First-principles data

Q: What does PBE give for CdP2 (cadmium diphosphide) [I4122, #98]?
A: The formation energy is -0.13 eV per atom.

Task: estimate the PBEsol result for Au4CuAgSn6 [P3m1, #156] (uniaxial strain ε = +1% along [0001]).
Answer: lattice constant a 4.286 Å, lattice constant c 16.48 Å, density 10.59 g/cm³, mean distance to the nearest neighbour 2.757 Å, shortest distance from Au to its first shell of neighbours 2.599 Å and longest distance from Au to its first shell of neighbours 2.857 Å

Task: estimate the LDA result for TaMn2 Laves phase (under biaxial strain of -0.8% in the (0001) plane).
Answer: computed band gap 0.00 eV

Task: estimate the PBEsol result for alpha-lithium aluminate (under biaxial strain of -1.2% in the (0001) plane).
Answer: lowest optical phonon at the zone centre (negative if imaginary) 268.5 cm⁻¹ and mean electronic relative permittivity 3.095